| Crystal | Space group | Case | Theory | Remark | Result |
|---|---|---|---|---|---|
| SrPbSSe | #160 | - | WC | - | computed band gap 1.6 eV |
| (110)-oriented MgHfIr₂ surface | #123 | 9.1 Å film | PET-MAD-S 1.6 (machine-learned potential) | - | surface energy γ 2.2 J m⁻² |
| monoclinic lithium barium orthophosphate | - | O-site N (NO) (site 2 of 4), 1 in 24 | hybrid DFT (HSE06) | - | ΔE_sub 5.4 eV |
| (101̄0)-oriented AcOH surface | #166 | 6.0 Å film | DFT (PBEsol) | - | computed lowest direct band-gap energy E_dir 1.598 eV |
| Ga₃BNP₃ | #8 | - | TPSS | doubtful: it includes the strain energy of another functional's geometry | E_form -0.3 eV/atom |
| β-moly disilicide | - | Si-site Mn (MnSi), 1 in 18 | DFT (r2SCAN) | - | a-axis lattice constant 4.618 Å; c 6.540 Å; mean dopant–neighbour distance over the 10 closest atoms 2.630 Å; volumetric strain based on volume per atom 0.908 % |
| Cs₃Au₂I | #123 | - | DFT (r2SCAN) | - | computed largest energy gap near the Fermi level 2.014 eV; computed occupied-unoccupied gap 2.014 eV |
| Mg₁₅Si | #187 | - | OFR2 | - | density of states N(E) averaged over approximately EF ± 0.4 eV 0.397 states/eV per atom |
| LuScNi₂Ga₄ | #38 | - | optB88-vdW | - | density of states N(E) averaged over approximately EF ± 0.4 eV 0.424 states/eV per atom |
| Na₃HClF | #12 | - | DFT (PBEsol) | - | isotropic shear modulus μ (Hill approximation) 15.23 GPa; E_Hill 38.17 GPa; highest Γ-point phonon frequency of the simulation cell 783.3 cm⁻¹; Poisson's ratio from the Hill-averaged bulk and shear moduli 0.254; aggregate compressional wave velocity VP 4.696 km/s; aggregate shear-wave velocity VS 2.698 km/s |
| YRhAu2 | I-4m2 | neutral Rh-on-Au antisite (site 2 of 2), 32-atom cell, from the pure elements | r2SCAN+D3(BJ) | doubtful: it includes the strain energy of another functional's geometry | defect formation enthalpy ΔHf 0.9 eV |
| SrAg₅In | #119 | - | r2SCAN+D4 | - | E_form -0.2 eV/atom |